Calculated properties

## ordered Zr0.5Ti0.5O2 in #5, biaxially strained by -1.5% in the (001) plane
r²SCAN results
cell length a: 5.455 angstrom
cell length b: 5.468 angstrom
unit-cell edge length c: 5.812 angstrom
D_calc: 4.392 g/cm3
average nearest-neighbor distance ⟨d_NN⟩: 1.941 angstrom
smallest first-neighbour distance of oxygen: 1.889 angstrom
observed: unstrained Zr0.5Ti0.5O2 (orthorhombic, Pbcn): density 5.15 g/cm³ (theoretical density from unit cell)

## Zn3AgKO4 in #8, biaxially strained by +2.4% in the (010) plane
HSE06 results
cell length a: 12.28 angstrom
cell length b: 3.270 angstrom
unit-cell edge length c: 8.674 angstrom
D_calc: 5.318 g/cm3
average nearest-neighbor distance ⟨d_NN⟩: 2.071 angstrom
smallest first-neighbour distance of silver: 2.236 angstrom